an isolated pair of neutral Fe and Rb atoms, lowest electronic state found, relative to the separate atoms | scalar-relativistic r²SCAN (remark: not checked against measurements) | interaction energy (0.6 Å apart) 883.9 eV | interaction energy (0.7 Å apart) 519.5 eV | interaction energy (0.8 Å apart) 302.9 eV | interaction energy (0.9 Å apart) 179.1 eV | interaction energy (1 Å apart) 110.8 eV | interaction energy (1.1 Å apart) 69.79 eV
AlF3 (amorphous), reaction Al* + 3 F* + HCl(g) → Al vacancy + AlF2Cl(g) + HF(g) at a top Al atom (originally bonded to 5 F), surface area of 1.39 nm² per cell | rev-vdW-DF2//r²SCAN+rVV10 (remark: r2SCAN+rVV10 missed its lab check on which materials etch; one site of one small amorphous model) | overall reaction energy per atom removed 3.92 eV
amorphous HfO2 with 6.7 OH per nm², reaction Hf(NMe2)4 → HfC8H24N4(H)* (in which the surface's O-H bond parts, with what it took from the surface in brackets; Hf(NMe2)4 = tetrakis(dimethylamido)hafnium) at a full inhibitor layer of butanethiol (bound by BuSH + OH* → C4H9S* + H2O; 3.3 per nm²), 1.19 nm² cell | rev-vdW-DF2//r²SCAN+rVV10 (remark: not checked against measurements; one patch of a glass that a learned potential made) | reaction energy (from the separated reactants to the adsorbed products) -1.42 eV
O-transfer channel of the gas-phase MoO2I2 + CO reaction leading to MoOI2 + CO2 | r²SCAN-D4//ωB97X-D3(BJ) (remark: the same calculation in ωB97M-V missed its lab check on activation energies) | activation enthalpy at 298 K (from separated reactants, singlet path) 88.6 kJ/mol